DFT results

## unsupported slab model of β-Ga2O3(-201) built from 6 cation layers of the C2/m crystal, orientation referred to a 12.2 Å × 3.0 Å × 5.8 Å cell, 2×1 periodic cell, after adsorption of 6 H2O per 45 Å² on each face
r²SCAN on r²SCAN+rVV10 geometries results
remark: not checked against measurements
energy relative to the bulk β (C2/m) phase and free H2O at 0 K: -266.1 meV per cation